{"formula": "tetragonal In5FeLa", "sg": "P4/mmm", "xc": "r2SCAN", "electrons per atom (filled shells, La 5d)": 2.5, "band centre from the Fermi level (filled shells, La 5d) [eV]": -2.28, "electrons per atom (filled shells, La 4f)": 0.1, "band centre from the Fermi level (filled shells, La 4f) [eV]": -1.27, "electrons per atom (filled shells, Fe 3d)": 6.7, "band centre from the Fermi level (filled shells, Fe 3d) [eV]": -2.57}
{"formula": "tetragonal InZrY2", "sg": "P4/mmm", "xc": "r2SCAN", "bulk modulus [GPa]": 61}
{"formula": "tetragonal AlRb3F7", "sg": "P4/mbm", "xc": "r2SCAN", "formation energy [eV per atom]": -3.06}
{"formula": "orthorhombic In4NiCa", "sg": "Pmma", "xc": "r2SCAN", "permittivity at 633 nm (ε1)": -14, "permittivity at 633 nm (ε2)": 28}